Computed values

Within r2SCAN+rVV10, Sr2Ni3 (space group P-3m1) is found to have a bulk modulus K of 42 GPa.

Within r²SCAN, delafossite silver gallate (space group R-3m) is found to have a number of electrons in occupied 2p states per O atom of 5.0 and an occupied O 2p band centre relative to the VBM of -3.62 eV.

Zn<sub>2</sub>VWO<sub>6</sub> (space group P2<sub>1</sub>/c) was studied in r2SCAN+U, where its number of electrons in occupied 2p states per O atom equals 5.1 and its occupied O 2p band centre relative to the VBM equals -4.55 eV.

SrAg2NiF6 (space group P21/c) was studied in HSE06, where its theoretical band gap equals 3.99 eV.

Within r²SCAN, VNiZn (space group I4mm) is found to have a volume of 12.3 Å3/atom.

La<sub>2</sub>Mg<sub>17</sub>Ru<sub>4</sub> (space group I-42m) was studied in r²SCAN, where its PDOS(E<sub>F</sub>) of lanthanum 5d orbitals per eV per atom of La equals 0.55, its PDOS(E<sub>F</sub>) of lanthanum 4f orbitals per eV per atom of La equals 0.12 and its PDOS(E<sub>F</sub>) of ruthenium 4d orbitals per eV per atom of Ru equals 0.60.

Ba<sub>2</sub>Zn<sub>3</sub>In<sub>4</sub>Sn (space group P-4m2) was studied in r²SCAN, where its barium electric field gradient (V<sub>zz</sub>) equals -3.49 ×10²¹ V/m², its barium electric field gradient (EFG) asymmetry parameter equals 0.89, its unsigned quadrupole coupling constant (QCC) of Ba equals 19.9 MHz, its position of the highest-frequency peak in the barium NQR spectrum equals 11.2 MHz, its tin electric field gradient (V<sub>zz</sub>) equals -10.5 ×10²¹ V/m² and its tin electric field gradient (EFG) asymmetry parameter equals 0.00.

FrMnMo2O8 (space group C2/m) was studied in r2SCAN+U, where its electron band mass equals 28.00 m₀.

Within r2SCAN+rVV10, Cs2Y2UTe6 (space group C2/m) is found to have a mean Bader effective charge Q<sub>B</sub> of Cs of 0.78 e, a mean Bader effective charge Q<sub>B</sub> of Y of 1.87 e, a mean Bader effective charge Q<sub>B</sub> of U of 1.81 e and a mean Bader effective charge Q<sub>B</sub> of Te of -1.19 e.

Within r2SCAN+rVV10, K<sub>2</sub>PaSb<sub>2</sub>Se<sub>6</sub> (space group C2/m) is found to have a volume of 31.6 Å3/atom.

Ba<sub>2</sub>La<sub>2</sub>O<sub>5</sub> (space group Pnma) was studied in r²SCAN, where its number of electrons in occupied 2p states per O atom equals 5.0 and its occupied O 2p band centre relative to the VBM equals -1.44 eV.

Within r²SCAN, Y<sub>6</sub>ZnAl<sub>5</sub> (space group Cmmm) is found to have an average Bader volume of Y of 17.7 Å3, an average Bader volume of Zn of 25.4 Å3 and an average Bader volume of Al of 29.6 Å3.

Al<sub>3</sub>CrO<sub>6</sub> (space group R3) was studied in r2SCAN+U, where its bulk modulus K equals 250 GPa.

CsRbAl<sub>2</sub>As<sub>2</sub>O<sub>7</sub> (space group Imm2) was studied in r2SCAN shifted to the HSE06 gap, where its RI at 589 nm (along a) equals 1.72, its b-axis refractive index at 589 nm equals 1.66 and its index of refraction along c at a wavelength of 589 nm equals 1.71.

Ag5CuF6 (space group P-1) was studied in r²SCAN, where its plasma energy equals 2.11 eV, its Fermi velocity v<sub>F</sub> (rms) equals 3.46 ×10⁵ m/s, its λ × ρ<sub>0</sub> equals 41.5 ×10⁻¹⁶ Ω m², its smallest principal plasma frequency equals 2.01 eV, its highest plasma frequency ω<sub>p</sub> in any direction equals 2.28 eV and its ρ<sub>0λ</sub> along the best axis equals 35.9 ×10⁻¹⁶ Ω m².

ZrPd<sub>12</sub>Au<sub>6</sub> (space group R-3) was studied in r²SCAN, where its volume equals 15.9 Å3/atom.

Within r²SCAN, BaRhIn (space group Pnma) is found to have an indium electric field gradient (V<sub>zz</sub>) of -2.23 ×10²¹ V/m², an indium electric field gradient (EFG) asymmetry parameter of 0.62, an unsigned quadrupole coupling constant (QCC) of In of 41.6 MHz and a position of the highest-frequency peak in the indium NQR spectrum of 6.71 MHz.

Within r²SCAN, CrCo<sub>2</sub>Os (space group Cmcm) is found to have an unsigned quadrupole coupling constant (QCC) of Co of 11.5 MHz and a position of the highest-frequency peak in the cobalt NQR spectrum of 2.38 MHz.

Within r²SCAN, Ti<sub>2</sub>MoSn (space group P4/mmm) is found to have a resistivity × MFP, worst axis of 20.1 ×10⁻¹⁶ Ω m².

Within r²SCAN, Y2B5 (space group P21/c) is found to have a plasma energy of 2.17 eV, a Fermi velocity v<sub>F</sub> (rms) of 3.52 ×10⁵ m/s, a λ × ρ<sub>0</sub> of 39.4 ×10⁻¹⁶ Ω m², a smallest principal plasma frequency of 1.98 eV, a highest plasma frequency ω<sub>p</sub> in any direction of 2.27 eV and a ρ<sub>0λ</sub> along the best axis of 35.4 ×10⁻¹⁶ Ω m².

Within r²SCAN, Ni₂SmP₂ (space group I4/mmm) is found to have a mean Bader effective charge Q<sub>B</sub> of Sm of 1.59 e, a mean Bader effective charge Q<sub>B</sub> of Ni of -0.02 e and a mean Bader effective charge Q<sub>B</sub> of P of -0.77 e.

Within r²SCAN, Zr<sub>3</sub>GaCN (space group P-3m1) is found to have an interband imaginary permittivity ε″ at 3 eV of 11 and an interband imaginary permittivity ε″ at 5 eV of 7.9.

Within r2SCAN+rVV10, Ac<sub>2</sub>C<sub>2</sub>I (space group C2/c) is found to have a reflectance (λ = 450 nm) of 36 %, a reflectance (λ = 550 nm) of 42 %, a reflectance (λ = 633 nm) of 44 % and a reflectance (λ = 650 nm) of 45 %.

Sr<sub>4</sub>Mo<sub>3</sub>O<sub>10</sub> (space group Immm) was studied in r2SCAN+U, where its PDOS(E<sub>F</sub>) of strontium 4d orbitals per eV per atom of Sr equals 0.018, its PDOS(E<sub>F</sub>) of molybdenum 4d orbitals per eV per atom of Mo equals 0.42 and its PDOS(E<sub>F</sub>) of oxygen 2p orbitals per eV per atom of O equals 0.060.

LaNi<sub>2</sub>Al<sub>3</sub> (space group Cmcm) was studied in r²SCAN, where its C<sub>abs</sub>/V of a small sphere in water (400–700 nm) equals 16 μm²/μm³ and its C<sub>abs</sub>/V of a small sphere in water (700–1350 nm) equals 6.0 μm²/μm³.

Within r²SCAN, La<sub>2</sub>Co<sub>4</sub>Ge<sub>3</sub>Sb (space group P4mm) is found to have a plasma energy of 2.66 eV, a Fermi velocity v<sub>F</sub> (rms) of 3.12 ×10⁵ m/s, a λ × ρ<sub>0</sub> of 22.7 ×10⁻¹⁶ Ω m², a smallest principal plasma frequency of 2.44 eV, a highest plasma frequency ω<sub>p</sub> in any direction of 3.04 eV and a ρ<sub>0λ</sub> along the best axis of 18.2 ×10⁻¹⁶ Ω m².

Na<sub>3</sub>Tl<sub>3</sub>VBr<sub>8</sub> (space group R-3m) was studied in r2SCAN+U+rVV10, where its E above hull equals 42 meV per atom, its ρ<sub>calc</sub> equals 4.85 g/cc and its formation energy per atom including spin-orbit coupling equals -1.269 eV per atom.

Within r²SCAN, GdCo<sub>3</sub>Ga<sub>2</sub> (space group P6/mmm) is found to have a number of electrons in occupied 5d states per Gd atom of 2.3, a gadolinium 5d band centre (filled states only, Fermi level at zero) of -2.91 eV, a number of electrons in occupied 4f states per Gd atom of 7.0, a gadolinium 4f band centre (filled states only, Fermi level at zero) of -5.11 eV, a number of electrons in occupied 3d states per Co atom of 7.8 and a cobalt 3d band centre (filled states only, Fermi level at zero) of -2.34 eV.

Within r2SCAN+rVV10, C<sub>5</sub>H<sub>5</sub>ClN<sub>2</sub> (space group P2<sub>1</sub>/c) is found to have an E above hull of 277 meV per atom, an E<sub>coh</sub> per atom of 4.80 eV per atom and a ρ<sub>calc</sub> of 1.56 g/cc.

discandium carbide (space group Fd-3m) was studied in r²SCAN, where its Sc–C nearest-neighbor distance equals 2.29 angstrom.

Within r2SCAN+rVV10, K<sub>3</sub>TiCl<sub>7</sub> (space group Cm) is found to have a mean Bader effective charge Q<sub>B</sub> of K of 0.88 e, a mean Bader effective charge Q<sub>B</sub> of Ti of 2.12 e and a mean Bader effective charge Q<sub>B</sub> of Cl of -0.68 e.

SrAuScSe<sub>3</sub> (space group Cmcm) was studied in r²SCAN, where its effective hole mass parallel to a equals 0.32 m₀, its m*<sub>h</sub>,∥c equals 1.0 m₀ and its m<sub>h</sub>* (∥ b) equals 4.2 m₀.